{"formula": "HgBe3S2Te2", "sg": "Cm", "xc": "PET-OMat-S (machine-learned potential)", "formation energy [eV/atom]": -0.53}
{"formula": "La2NiZnC", "sg": "P4/mmm", "xc": "r2SCAN+rVV10", "formation energy [eV/atom]": -0.29}
{"formula": "Ti2ZnSn", "sg": "P4/mmm, tetragonal", "xc": "r²SCAN", "formation energy [eV/atom]": -0.19}
{"formula": "ZrRhNiZn", "sg": "F-43m, cubic", "xc": "PBEsol", "formation energy [eV/atom]": -0.54}
{"formula": "CuTaO3", "sg": "R-3c", "xc": "N12", "formation energy [eV/atom]": -2.01}
{"formula": "Li3SeF", "sg": "Pm-3m", "xc": "PBEsol", "formation energy [eV/atom]": -1.91}
{"formula": "Cs2SrZnI2Br4", "sg": "I4/mmm, tetragonal", "xc": "HSE06", "formation energy [eV/atom]": -1.69}
{"formula": "rubidium hexabromostannate(IV)", "sg": "I4/m, tetragonal", "xc": "r²SCAN", "formation energy [eV/atom]": -1.52}